SOGGA predicts that orthorhombic MgCdZn3O5 (Imm2) has a heat of formation of -1.55 eV/atom.
PBEsol gives orthorhombic BaSrRh2Co2As4 (C222) a heat of formation of -0.71 eV/atom.
WC gives tetragonal Ca4BiSe2I (I4/mmm) a heat of formation of -1.58 eV/atom.
BEEF-vdW predicts that A15 Ti3Ir has a heat of formation of -0.55 eV/atom.
r2SCAN predicts that HgZn3SeTe3 (Pmm2) has a heat of formation of -0.51 eV/atom.
HSE06 gives Al2CTe (I-42d) (remark: doubtful: it includes the strain energy of another functional's geometry) a heat of formation of -0.27 eV/atom.
PBEsol gives orthorhombic SrZn2GaSn (Imm2) a heat of formation of -0.36 eV/atom.
PET-OMAD-S (machine-learned potential) gives trigonal Mg6IrAg2 (P-3m1) a heat of formation of -0.15 eV/atom.